DFT results

* Ca2W3O8 (space group Cm): r2SCAN+U + spin-orbit coupling intrinsic σ/τ at 900 K 0.00031 ×10¹⁸ per Ω m s
* KPdPS4 (space group P42/mnm), for T = 300 K: r2SCAN+rVV10 ω at 50% κph accumulation (100 nm grains) 80 cm-1, ω at 90% κph accumulation (100 nm grains) 237 cm-1